Q: What does HSE06 give for SrRhGe₃ (I4mm)?
A: The bulk modulus B0 is 89 GPa.

Q: What does r2SCAN give for InAl₇N₅AsP₂ (Pm)?
A: The cell volume per atom is 14.5 Å³/atom.

Q: What does r2SCAN give for LiCd2InTe2Se2 (Fmm2)?
A: The cell volume per atom is 30.8 Å³/atom.

Task: estimate the PBEsol result for BaPtH2 (R-3m) (remark: doubtful: it relaxed to a cell whose proportions differ from the given one's by over 8%).
Answer: ΘD (elastic) 155.4 K

Q: What does MACE-MPA-0 (machine-learned potential) give for ZrIrCuIn (F4̄3m)?
A: The G_VRH is 36.54 GPa, the VRH Young's modulus is 101.0 GPa, the elastic stiffness c11 is 159.7 GPa, the elastic stiffness c12 is 133.9 GPa, the elastic stiffness c44 is 70.99 GPa and the ν (Hill average) is 0.382.

Task: estimate the HSE06 result for Al₃N₂P (P3m1).
Answer: ΘD (elastic) 735.3 K

Task: estimate the MACE-MPA-0 (machine-learned potential) result for Ta₈NiSi₃ (P422).
Answer: enthalpy of formation -0.50 eV per atom

Task: estimate the r2SCAN result for Hf2TiS5Se (Cm) (+4.5% uniaxial strain along [100]).
Answer: calculated energy band gap 0.69 eV

Q: What does r2SCAN give for MgIrGa (I4mm) (+1% equibiaxial strain in (001)) (remark: doubtful)?
A: The d_max from Ga to its first coordination shell is 3.199 angstrom.

Task: estimate the LDA result for SrTe₂O₆ (R3).
Answer: enthalpy of formation -1.80 eV per atom

Task: estimate the PBEsol result for Ba2ZnCd3Ge4 (C222).
Answer: enthalpy of formation -0.40 eV per atom

Task: estimate the LDA result for AsSeCl (C2/m) (external pressure of 1 GPa) (remark: without LO-TO splitting).
Answer: highest optical phonon frequency at Γ 288 cm^-1

Q: What does HSE06+D3 give for orthorhombic Sb₂Se₃ (-3% equibiaxial strain in (010))?
A: The d_max from Se to its first coordination shell is 2.771 angstrom and the relative change in the (010) interplanar spacing is 1.389 %.

Q: What does PBEsol give for zincblende CdSe?
A: The calculated energy band gap is 0.47 eV.
In experiments on CdSe (F-43m), the band gap is 1.7 eV (sphalerite, 300 K, direct).

Q: What does HSE06+D3(BJ) give for 2H-TaSe₂ ([11̄00]–[0001] shear strain: +2.25%)?
A: The density of electronic states g(E) within roughly 0.2 eV on either side of the Fermi level is 0.646 states/eV per atom, the energy difference ΔE with respect to the unstrained lattice is 0.449 meV per atom and the shear stress τ is 0.301 GPa.

Q: What does LMBJ give for SrYAgS2Se (Cmcm)?
A: The hole eff. mass (directional harmonic avg.) is 0.763 m₀.